First-principles data

formula, symmetry, case, theory, remark, surface formation energy [J/m^2]
orthorhombic Mg2 S1 Se4 Zn3, Imm2, "(100) facet, film 8.0 angstroms in thickness", DFT-PBEsol, -, 0.44
Ti2PtNiAl2, P-6m2, "(11-20) surface, 8.7 Å film", DFT-r2SCAN, -, 2.02
orthorhombic Cd3 Mg2 Se2 Te3, Imm2, "(010) facet, film 6.7 angstroms in thickness", DFT-PBEsol, -, 0.36
CaSc4Ni5, P4/mmm, "(110) surface, 9.0 Å film", DFT-r2SCAN, -, 1.27
SrAuP, P-6m2, "(11-20) surface, 10.6 Å film", PBEsol+D3, doubtful: it includes the strain energy of another functional's geometry, 1.15
hexagonal Al1 Ca1 Cu2, P63/mmc, "(10-10) facet, film 10.9 angstroms in thickness", DFT (LDA), doubtful: it includes the strain energy of another functional's geometry, 1.71
Mg2HgZnSe4, I-42m, "(100) surface, 8.9 Å film", DFT-r2SCAN, doubtful: it includes the strain energy of another functional's geometry, 0.84
cubic F6 Fe1 Y1, Fm-3m, "(110) facet, film 8.7 angstroms in thickness", LDA+U, doubtful: it includes the strain energy of another functional's geometry, 1.33
SrZn2F6, P-31m, "(11-20) surface, 8.0 Å film", DFT-PBEsol, -, 0.54
ZrAgAl, P-6m2, "(11-20) surface, 11.2 Å film", SevenNet-0 (machine-learned potential), -, 1.34
rhombohedral Ni3 Pt1, R-3m, "(11-20) facet, film 7.8 angstroms in thickness", DFT-HSE06, doubtful: it includes the strain energy of another functional's geometry, 1.80
trigonal Ge1 In1 O3, P-31m, "(10-10) facet, film 18.5 angstroms in thickness", DFT-PBEsol, -, 1.04
tetragonal Mg4 Pt2 Y1, P42/mnm, "(001) facet, film 4.4 angstroms in thickness", DFT-HSE06, doubtful: it includes the strain energy of another functional's geometry, 1.08
orthorhombic Ba1 Mg1 O2, Pnma, "(001) facet, film 18.0 angstroms in thickness", DFT-r2SCAN, -, 0.91
orthorhombic Mo1 Ta3, Pmma, "(001) facet, film 9.2 angstroms in thickness", EAM (force field), -, 2.05
tetragonal Hf5 In3, P4/mmm, "(110) facet, film 10.9 angstroms in thickness", BLYP, doubtful: it includes the strain energy of another functional's geometry, 1.12